First-principles data

NH$_2$/NH-terminated amorphous Si$_3$N$_4$ (4.3 NH$_2$/nm², 4.3 NH/nm²), (cyclopentadienyl)tris(dimethylamido)hafnium adsorbed on a full inhibitor layer of butanoic acid (bound by nPrCOOH + NH2* → C4H7O2* + NH3; 4.3 per nm²), in-plane cell area 1.16 nm²
functional: r2SCAN+rVV10
remark: not checked against measurements; one patch of a glass that a learned potential made; the slab has a lower form
molecular E$_{ads}$, negative for exothermic adsorption: -0.88 eV

amorphous SiO$_2$ film surface with an areal OH density of 4.1/nm², butylamine adsorbed, in-plane cell area 1.45 nm²
functional: rev-vdW-DF2//r2SCAN+rVV10
remark: not checked against measurements; one patch of a glass that a learned potential made; the slab has a lower form
molecular E$_{ads}$, negative for exothermic adsorption: -1.29 eV

clean W(110), H2 adsorbed on a full inhibitor layer of acetylacetone (enol) (bound by Hacac → C5H7O2* + ½ H2; 2.7 per nm²), in-plane cell area 1.48 nm²
functional: RPBE//r2SCAN+rVV10
remark: r2SCAN+rVV10 missed its lab check on layers' densities and losses
molecular E$_{ads}$, negative for exothermic adsorption: 0.02 eV

bare Ru(0001), bis(2,4-dimethylpentadienyl)ruthenium adsorbed on a full inhibitor layer of aniline (bound by aniline → C6H6N* + ½ H2; 1.9 per nm²), 1.57 nm² cell
functional: r2SCAN+rVV10
remark: not checked against measurements
molecular E$_{ads}$, negative for exothermic adsorption: -1.11 eV